DFT results

Formula	Space group	System	Functional	Remark	Result
N* on Al/Co-terminated CoAl(110)	-	-	r2SCAN+rVV10//rev-vdW-DF2	the same calculation in rev-vdW-DF2 missed its lab check; the slab's lower magnetic state isn't used	formation energy ΔE$_f$ with respect to gaseous NH$_3$ and H$_2$ 0.02 eV
Si$_2$N$_2$O (disilicon dinitride oxide)	Cmc2$_1$	point defect Ti$_{Si}$, charge -1, spin 1/2, about C1 symmetry, nucleus: Ti with 1 O at 1.84 Å and 3 N at 1.95 to 1.97 Å, part of the defect and with the most spin	r2SCAN on HSE06 geometries	transition-metal guests' couplings missed their lab check; the orbital term is left out, and may be large; in a test radical the isotropic part was over 25% off the all-electron value	dipolar hyperfine constant T for ⁴⁷Ti (A∥ = a$_{iso}$ + 2T) 14.2 MHz
fluorine substituting for oxygen in amorphous indium gallium oxide with In:Ga = 3:1	-	at an O site originally bonded to Ga at 1.95 Å, In at 2.14 Å, In at 2.26 Å, In at 2.45 Å	r²SCAN	a learned potential made the glass; not checked against measurements; one site in one model; in a larger cell the conduction band may take its electrons; includes a lasting rearrangement of the glass	transition level ε(+/-) measured down from the CBM -1.83 eV
diamond cubic Si	Fd-3m	Te on Si's site next to a vacancy of Si, charge -1, spin 1/2, about Cs symmetry, nucleus: Te with 3 Si at 2.62 to 2.64 Å, part of the defect, 3.32 Å from the atom with the most spin	HSE06	the isotropic part lacks core polarization; in a test radical the isotropic part was over 25% off the all-electron value	isotropic ¹²⁵Te hyperfine coupling a 84.1 MHz; axial ¹²⁵Te hyperfine coupling b (A∥ = a + 2b) 8.28 MHz
monoclinic HfO2	P21/c	interstitial C, charge -1, spin 1/2, about C1 symmetry, nucleus: O with 4 Hf at 2.12 to 2.32 Å, 2.64 Å from the atom with the most spin	DD-PBE0 on HSE06 geometries	this charge is never the stable one	isotropic ¹⁷O hyperfine constant A$_{iso}$ -4.89 MHz; ¹⁷O axial hyperfine parameter b with A∥ = a + 2b -2.74 MHz; net unpaired spin inside the atomic Voronoi polyhedron 0.019 electrons
gaseous RuF3(NH2)⁻	-	quartet, anion of: amidotrifluororuthenium	ωB97X-D3(BJ)	-	Hirshfeld atomic charge of Ru 0.45 e; lowest F Hirshfeld atomic charge -0.42 e; most positive Hirshfeld charge on a single F atom -0.38 e; net Hirshfeld charge on the amido (NH2) group -0.28 e; spin population (Hirshfeld) of the ruthenium atom 2.44; integrated spin density on each F atom (Hirshfeld partitioning) 0.12
magnesium–scandium neutral-atom pair in isolation	-	lowest electronic state found, classical scattering by the repulsive part of the potential, by centre-of-mass energy	scalar-relativistic r2SCAN	not checked against measurements	transport cross-section σ$_{tr}$ at E = 100 eV 3.16 Å²; transport cross-section σ$_{tr}$ at E = 300 eV 1.63 Å²; transport cross-section σ$_{tr}$ at E = 1000 eV 0.724 Å²; transport cross-section σ$_{tr}$ at E = 3000 eV 0.313 Å²
adsorbed CH$_3$CHCHC(CH$_3$)O on Al/Sc-terminated Al$_3$Sc(111)	-	-	RPBE//rev-vdW-DF2	the same calculation in rev-vdW-DF2 missed its lab check	surface binding energy of the adsorbate, E$_b$ (negative if bound) -0.78 eV; reaction energy to form it from the gases CH$_4$, H$_2$O and H$_2$ 5.18 eV
SiH$_3$SiH$_2$ on Ru(0001)	-	-	rev-vdW-DF2	this method missed its lab check; an adsorbate has partly split; some starts fell apart, so it may be short-lived	formation energy ΔE$_f$ with respect to gaseous SiH$_4$ and H$_2$ -4.57 eV
Si$_3$N$_4$ (trisilicon tetranitride)	-	PKA on the Si sublattice, β-Si3N4 structure, bonded to 4 N, 182-atom cell at 0 K, kicked about 3° off the line of one of its bonds, away from that neighbour, 68° from pointing at a bonded neighbour, 87° from the c axis, on a line that passes 1.4 Å from the N atom 4.8 Å ahead	r2SCAN molecular dynamics	not checked against measurements; from the kinematics of one head-on collision with a free atom	kinematic threshold energy E$_{th}$ of incident H ions for any lasting lattice damage 280 eV; kinematic threshold energy E$_{th}$ of incident He ions for any lasting lattice damage 85.6 eV; kinematic threshold energy E$_{th}$ of incident B ions for any lasting lattice damage 46.6 eV; kinematic threshold energy E$_{th}$ of incident F ions for any lasting lattice damage 38.8 eV; kinematic threshold energy E$_{th}$ of incident Ar ions for any lasting lattice damage 38.6 eV; kinematic threshold energy E$_{th}$ of incident As ions for any lasting lattice damage 47.1 eV
gaseous SiF3(OSiMe3)	-	name: trifluoro(trimethylsiloxy)silane	r2SCAN-D4//ωB97X-D3(BJ)	not checked against measurements; the ion is at best metastable; a dipole-bound anion wouldn't show in this basis	adiabatic EA -0.51 eV
GaN(10-10), with one F on each top Ga and one H on each top N	-	-	HSE06 ΔSCF on r2SCAN+rVV10 geometries	its lab check passed, but had no case like this	N 1s core-electron binding energy (CEBE) in the slab interior at ~6 Å depth, referred to vacuum and anchored to one measured line 403.88 eV
Ga$_{0.75}$Sc$_{0.25}$N in the flat-layer P6_3/mmc-type hexagonal structure (planarity imposed), 33.3% of cation sites occupied by Al	-	stress-free, one quasi-random Ga20Al16Sc12N48 cell	HSE06 on r2SCAN+rVV10 geometries	this method missed its lab check	theoretical electronic band gap (counting any defect levels) 3.3 eV
zirconium–tin neutral-atom pair in isolation	-	lowest electronic state found, relative to the separate atoms	scalar-relativistic r2SCAN	not checked against measurements; r2SCAN's free Zr atom has a configuration that isn't the lowest in CCSD(T)	pair interaction energy at an interatomic distance of 1.8 Å 8.605 eV; pair interaction energy at an interatomic distance of 2 Å 2.501 eV; pair interaction energy at an interatomic distance of 2.2 Å -0.347 eV; pair interaction energy at an interatomic distance of 2.4 Å -1.518 eV
Pd (palladium)	Fm$\bar{3}$m	silver replacing palladium at the pure edge (1/2)⟨110⟩ dislocation, Burgers vector 1/2⟨110⟩, line along ⟨112⟩, glide plane (111), one defect per 9.5 Å of line	PBEsol	-	shortest interatomic distance to Ag in the bulk crystal 2.76 Å; Löwdin atomic charge on Ag (bulk) 0.42 e
surface reaction MoO$_2$Cl$_2$_ads → MoOCl$_2$_ads + O_ads on Mo(110) with 7.1 × 10¹⁴ cm⁻² of preadsorbed CH$_3$	-	1.12 nm² cell	r2SCAN+rVV10//rev-vdW-DF2	the same calculation in rev-vdW-DF2 missed its lab check on clean surfaces' barriers; the saddle has no imaginary mode on a rigid slab	activation barrier relative to the adsorbed reactant 0.23 eV; transition-state energy relative to the gas-phase reactant -3.13 eV; ΔΔE_TS (covered − clean, each vs. gas phase) 2.08 eV
methylated amorphous SiO$_2$ as a model for SiOCH, with 2.8 Si–CH$_3$ nm⁻² and 1.4 OH nm⁻²	-	reaction O-H* + SiHCl3 → O-SiHCl2* + HCl, 1.45 nm² cell	optB88-vdW//r2SCAN+rVV10	not checked against measurements; one patch of a glass that a learned potential made; the slab may have a lower form	adsorbed-product state energy with respect to the isolated reactants -0.83 eV; reaction energy from the separated reactants to the separated products -0.54 eV; E$_{des}$ of the gaseous product 0.29 eV
a-InGaZnO$_4$ (cooling rate 270 K/ps)	-	Zn atom (bonded to 4 O; 3.91 Å from the defect) at an O vacancy holding one H (charge -1; as H on metal; the missing O was bonded to 1 In, 1 Ga and 2 Zn; nearest metals Zn at 1.8 Å, In at 2.0 Å, Ga at 2.2 Å, Zn at 2.3 Å and In at 3.4 Å)	LAK on r2SCAN geometries	such values missed their lab check; a learned potential made the glass; it may ionize in a larger cell; metals trap two of the electrons, and in HSE06 such forms are almost never as stable as charge +1; includes a lasting rearrangement of the glass	C_Q (e²qQ/h) of ⁶⁷Zn 15.1 MHz
ordered Hf$_{0.5}$Zr$_{0.5}$O$_2$	Pc	point defect Si$_{Hf}$, polar orthorhombic phase, Hf and Zr in alternate (001) planes, charge 0, C1 symmetry, local vibrational mode: the 2nd highest of 3	RPBE at r2SCAN's lattice	its lab check passed, but had no case like this; the structure may be metastable in r2SCAN	wave number within the harmonic approximation 908 cm⁻¹
In$_2$O$_3$ with an amorphous structure	-	In atom (bonded to 6 O; 3.35 Å from the defect) at an O vacancy holding one H (charge +1; as H on metal; the missing O was bonded to 3 In; nearest metals In at 1.6 Å, In at 2.2 Å, In at 2.4 Å, In at 3.1 Å and In at 3.8 Å)	LAK on r2SCAN geometries	such values missed their lab check, which had only other elements; a learned potential made the glass; includes a lasting rearrangement of the glass	indium-115 quadrupolar coupling C_Q 230 MHz
coherent epitaxial Rh layer on clean c-TaN(100)	-	-	PBEsol	the same calculation in r2SCAN+rVV10 missed its lab check on wetting; a layer relaxed to another structure in this method; includes a change of the substrate itself; a form with a torn or sheared substrate is lower; a soft, vacancy-free slab, unlike the real crystal; the slab's layers can slide, which moves energies by 0.2 eV	differential formation energy per atom of monolayer 3 (reference: unstrained bulk metal) -0.10 eV
ordered PbZr$_{0.5}$Ti$_{0.5}$O$_3$	R3m	point defect W$_{i}$	G₀W₀@r2SCAN + r2SCAN relaxation energies	a lower state may be missing; spin-orbit coupling matters here, and is left out; less sure for a partly filled d or f shell; the carriers may be the host's own; a charge may not be stable; the host's gap is unsure; a doubtful quasiparticle; not converged with the cell's size; not checked against measurements	transition level ε(-/2-) measured from the VBM 3.57 eV
the gas-phase dissociation Ru(iPrCp)2⁺ → Ru(iPrCp)⁺ + iPrCp	-	-	ωB97M-V//ωB97X-D3(BJ)	not checked against measurements	energy of dissociation at 0 K 4.59 eV
gas-phase dissociation Ta(OEt)2 → Ta(OEt) + OEt	-	-	B2GP-PLYP-D3(BJ)//ωB97X-D3(BJ)	not checked against measurements; a ground state's spin is unsure; spin-contaminated; a structure keeps a stray imaginary mode	bond dissociation energy at 0 K 5.64 eV
bare Ir(111)	-	Cl atom (bonded to 3 Ir of the surface) of the adsorbed product of the step AlCl3 → AlCl2* + Cl*, coverage 0.98 per nm²	RPBE ΔSCF on r2SCAN+rVV10 geometries	its lab check passed, but had no case like this; the product may have lower forms	Cl 2p3/2 binding energy (referenced to the Fermi level, calibrated to one measured line) 198.83 eV
Ta in place of one Ti atom 4.2 Å below the Al-terminated γ-TiAl(110) surface	-	indices of the four-atom cell	rev-vdW-DF2	-	height h of Ta above the top atoms of the bare surface -4.15 Å; Ta displacement from the ideal lattice site 0.01 Å; d$_{min}$(Ta–Ti) 2.78 Å; d$_{min}$(Ta–Al) 2.84 Å; Bader effective charge of Ta -0.66 e; max. host atom displacement 0.01 Å
sulfur–vanadium neutral-atom pair in isolation	-	lowest electronic state found, spin-unrestricted	scalar-relativistic CCSD(T)	less sure, as one determinant describes the pair poorly; unlike r2SCAN's	twice the total spin projection (2S_z) at 1.1 Å 3
Rh (elemental rhodium)	Fm$\bar{3}$m	Ni replacing Rh at the peak of the γ-surface path for a 1/6[11$\bar{2}$] displacement on (111)	RPBE on r2SCAN geometries	not checked against measurements; this method finds another magnetic state	ΔE$_{seg}$ (site adjacent to the fault plane, nearest position, negative = segregation favored) -0.079 eV
Si–O bond-breaking reaction of the SiO$_2$ model cluster SiF$_3$-OSiH$_3$ with HF and H$_3$PO$_4$ in water	-	3 further explicit waters, etchant at 1 mol/L, its parts already together, associative path	PBE0-D3(BJ)/SMD//B3LYP-D4	this method missed its lab check; the change with temperature is unreliable	log10 of the Eyring rate constant per bond (s⁻¹) at 80 °C and 1 M preassociated etchant 5.2; log10 of the Eyring rate constant per bond (s⁻¹) at 160 °C and 1 M preassociated etchant 4.7
clean TiN(100) surface	-	reaction Hf(NEtMe)4 → C12H31HfN4* + H* (by C-H scission, with the H going to the surface's N; Hf(NEtMe)4 = tetrakis(ethylmethylamido)hafnium), 1.16 nm² cell	RPBE//r2SCAN+rVV10	not checked against measurements	adsorbed-product state energy with respect to the isolated reactants 2.79 eV
Cl-decorated O vacancy near the interface of amorphous SiO$_2$ on amorphous InGaZnO$_4$ (interface model 2)	-	1.2 Å into the amorphous InGaZnO4 from interface 1	r²SCAN	one site in one model; the defect moves or rebonds away from this site; a nearby site is lower; a lower structure may be missing; not checked against measurements	reaction energy of passivation with Cl$_2$ as the atomic reservoir, E$_F$ at midgap of amorphous InGaZnO$_4$ (negative if exothermic) -1.93 eV; DFT reaction energy of HCl passivation with 1/2 H$_2$ by-product, E$_F$ at mid-gap in amorphous InGaZnO$_4$ (negative values exothermic) -0.96 eV
production of SH⁻ plus Al(SH)$_2$ by dissociative attachment of a free electron to vapor-phase Al(SH)$_3$	-	-	PBE0-D3(BJ)//ωB97X-D3(BJ)	not checked against measurements	0 K thermochemical threshold energy 1.65 eV